Calculated properties

Within r²SCAN+D3, Sr2OsH6 [Fm-3m, no. 225] is found to have a ΔEf of -0.71 eV atom⁻¹.
Hg3NbOF5 [Cm, no. 8] was studied in vdW-DF3-opt2, where its total magnetic moment per atom equals 0.00 μB/atom.